DFT-PBEsol predicts that niobium-site aluminum in A15 PtNb3 (substituted fraction x = 1/24) has a density of states within about 0.4 eV of the Fermi level of 0.989 states/eV per atom.

vdW-DF3-opt1 gives Sn15ZnIr8 (space group F-43m) a density of states within about 0.4 eV of the Fermi level of 0.466 states/eV per atom.

DFT (r2SCAN) predicts that In substituting for Hf in La2Hf3O9 (space group I23) (1 in 6) has a lattice constant a of 9.458 Å, a mean distance from the doped site to its 6 nearest neighbours of 2.139 Å and a change in volume per atom of 1.526 %.

DFT-PBEsol gives Ru substituting for Cu in delafossite CuInO2 (space group R-3m) (1 in 7) a substitution energy of 2.87 eV.

hybrid DFT (HSE06) predicts that NaLiBeGeSe4 (space group I-4) (remark: doubtful: the cell and its end members may not have kept one structure) has an energy of mixing from Na2BeGeSe4 and Li2BeGeSe4 in the I-4 structure of 11.90 meV/atom.

DFT (r2SCAN) gives zinc-site gallium (next to 6 Pd and 8 Zn) in Zn3Pd2 (space group R-3m) (substituted fraction x = 1/21) a lattice constant a of 4.204 Å, a lattice constant c of 13.79 Å, a mean distance from the doped site to its 14 nearest neighbours of 2.812 Å and a change in volume per atom of 0.150 %.

DFT (r2SCAN) predicts that Al3InP3Sb (space group R3m) has a calculated widest gap near the Fermi level of 0.810 eV and a calculated gap between filled and empty levels of 0.810 eV.

DFT (r2SCAN) gives a neutral missing thorium atom in ThRaN2 (space group P63/mmc) (32 atoms/cell) a net spin moment of the cell of 4 μB and a largest spin moment on one atom of 0.537 μB.

r2SCAN+D3(BJ) predicts that the (11-20) CaGeSeO6 surface (space group P312) (4.9 Å thick) has a surface energy of 1.03 J/m2.

DFT-PBEsol predicts that Sb substituting for S (site 2 of 7) in Pb4Sn3S7 (space group Cm) (1 in 21) has a lattice constant a of 7.149 Å, a lattice constant b of 4.144 Å, a lattice constant c of 23.76 Å, a mean distance from the doped site to its 6 nearest neighbours of 3.018 Å and a change in volume per atom of 0.849 %.

DFT-PBEsol predicts that the (110) surface of CoB (space group Pnma) (5.2 Å film) has a work function of 5.23 eV.

DFT-PBEsol gives the (10-10) Pt3HfMg2 surface (space group P-3m1) (3.9 Å thick) (remark: doubtful) a work function of 3.69 eV.

r2SCAN+SOC gives the (100) Ta2Zr3C5 surface (space group C2/m) (9.3 Å thick) (remark: doubtful: it includes the strain energy of another functional's geometry) a surface energy of 4.26 J/m2.

DFT (r2SCAN) gives the (110) Ru2WSi surface (space group P4/mmm) (8.1 Å thick) a work function of 4.69 eV.

DFT (LDA) gives SnCu2Te3 (space group Imm2) a density of states within about 0.2 eV of the Fermi level of 0.152 states/eV per atom.

DFT-PBEsol predicts that the (110) Ag4RuY5 surface (space group P4/mmm) (9.9 Å thick) has a work function of 3.40 eV.

WC predicts that a neutral Ba vacancy in BaCrNiAs2 (space group I-4m2) (25-atom cell, from the pure elements) (remark: doubtful: it includes the strain energy of another functional's geometry) has a formation energy of 2.90 eV.

DFT-PBEsol gives YbHg (space group Pm-3m) (remark: doubtful: the average over energy may be far from the value at the Fermi level itself, and can even change the other way) a density of states within about 0.4 eV of the Fermi level of 5.268 states/eV per atom.

hybrid DFT (HSE06) gives GaNi2La2 (space group Cmmm) (remark: doubtful: it includes the strain energy of another functional's geometry) a formation energy of -0.46 eV/atom.

DFT-PBEsol gives tin-site gallium in Sn2Pb8S5Se5 (space group P-1) (substituted fraction x = 1/4) (remark: doubtful) a substitution energy of 0.59 eV.

hybrid DFT (HSE06) predicts that cobalt-site lead in CoAuO2 (space group P63/mmc) (doped with 12.5% lead) (remark: doubtful: the cell isn't fully relaxed) has a calculated widest gap near the Fermi level of 1.109 eV and a calculated gap between filled and empty levels of 0.000 eV.

mBEEF gives selenium-site vanadium in Li4SeO5 (space group C2/c) (substituted fraction x = 1/4) a calculated widest gap near the Fermi level of 2.424 eV and a calculated gap between filled and empty levels of 0.608 eV.

DFT-PBEsol gives chlorine-site sulfur in UPO4Cl (space group Cmcm) (substituted fraction x = 1/4) a net spin moment of the cell of 7 μB and a largest spin moment on one atom of 1.579 μB.

EAM (force field) gives the (100) Al2Ni surface (space group C2/m) (12.8 Å thick) a surface energy of 1.26 J/m2.

DFT (r2SCAN) gives Ag2Pt4Se7S (space group P1) (middle pair) a shortest distance between the two S atoms of 3.750 Å.

DFT-PBEsol predicts that the (0001) CoRu2 surface (space group P-3m1) (6.3 Å thick) has a density of states within about 0.2 eV of the Fermi level of 1.216 states/eV per atom, a spin polarisation near the Fermi level of -13.86 % and a largest spin moment on one atom of 0.778 μB.

DFT (r2SCAN) predicts that NdMg2Si2 (space group P4/mmm) (remark: doubtful: the average over energy may be far from the value at the Fermi level itself, and can even change the other way) has a density of states within about 0.4 eV of the Fermi level of 0.820 states/eV per atom.

DFT (r2SCAN) gives WTiB2 (space group Pmc21) a lattice constant a of 3.080 Å, a lattice constant b of 4.504 Å and a lattice constant c of 5.915 Å.

DFT (r2SCAN) gives NiSc2Zn (space group P4/mmm) a volume of 17.1 Å³/atom.

HSE12s gives Cs8SeCl5Br2 (space group P2/m) (pair in the far arrangement) a calculated widest gap near the Fermi level of 2.624 eV, a calculated gap between filled and empty levels of 1.614 eV, a net spin moment of the cell of 2 μB and a largest spin moment on one atom of 0.878 μB.

hybrid DFT (HSE06) gives rhodium-site nickel in RhAcH6 (space group R-3m) (substituted fraction x = 1/4) (remark: doubtful) a net spin moment of the cell of 0.250 μB and a largest spin moment on one atom of 0.118 μB.

hybrid DFT (HSE06) predicts that HgCN2 (space group C2/m) (remark: doubtful: two programs disagree under PBEsol) has a calculated band gap of 1.77 eV.